Formula; Space group; System; Functional; Remark; Vacuum work function [eV]
Sn6Au3NiPd2(110) surface; C2/m; film 8.1 angstroms in thickness; HSE06; -; 4.41
Cu2V3(001) surface; I4/mmm; film 6.9 angstroms in thickness; HSE06; -; 4.58
RhPd5; P4/mmm; (101) surface, 10.6 Å film; OFR2; -; 4.79
Sc8Te(10-10) surface; P-62m; film 14.5 angstroms in thickness; HSE06; doubtful: the differences between the cells may be largely numerical noise or rounding; 3.40
Mg2TaPt3; P4/mmm; (110) surface, 8.1 Å film; LDA; -; 4.70
HfPdSi; P-62m; (10-10) surface, 7.6 Å film; rev-vdW-DF2; -; 4.23
Al2Ti(10-10) surface; P63/mmc; film 4.4 angstroms in thickness; r2SCAN+rVV10; -; 4.16
SnNbHf(001) surface; I4/mmm; film 22.7 angstroms in thickness; r2SCAN+rVV10; -; 3.85
AgMg3Sr4(110) surface; P4/mmm; film 8.6 angstroms in thickness; r2SCAN; -; 2.79
SnGaMn; -; (001)-cut slab, thickness ≈ 12 Å; TASK; doubtful; 4.63
Ru3RhAl4; I4/mmm; (100) surface, 10.5 Å film; r2SCAN; -; 4.78
BeCu; Pm-3m; (110) surface, 15.1 Å film; HSE06; -; 5.06